According to LDA, Pb2SnS2Se (Imm2) has an energy of formation of -0.53 eV per atom. According to LDA, InAl2P2As (P3m1) has an energy of formation of -0.41 eV per atom. Measurements on Zn3Sb2 (phase not stated) find a formation enthalpy of -30.5 kJ/mol (298 K). At the SevenNet-0 (machine-learned potential) level, Zn3Sb2 (trizinc diantimonide) (P4_2/nmc) shows an energy of formation of -0.01 eV per atom. According to MACE-MPA-0 (machine-learned potential), ZrSnO4 (Pc) has an energy of formation of -2.63 eV per atom. At the r2SCAN+SOC level, ordered HgS0.75Se0.25 (P3m1) shows an energy of formation of -0.25 eV per atom. According to SevenNet-l3i5+D3(BJ) (machine-learned potential), LiNa2SbI6 (P4/m) has an energy of formation of -1.03 eV per atom. According to WC, Ru2Pt2GeSi3 (Pm) (remark: doubtful: it includes the strain energy of another functional's geometry) has an energy of formation of -0.63 eV per atom. At the PBEsol level, LaFeAl2O6 (P4/mmm) (remark: not the ground state) shows an energy of formation of -2.48 eV per atom.